Calculated properties

WCs<sub>2</sub>O<sub>2</sub>F<sub>4</sub>(010) slab (space group C2/m), film thickness 6.1 Å | HISS | computed E<sub>g</sub> (direct) 5.306 eV
Cu<sub>3</sub>BaS<sub>3</sub> (space group R-3), neutral S<sub>Cu</sub>, 28 atoms per supercell, pure elements as reference | PET-OMAD-S (machine-learned potential) | formation energy 1.64 eV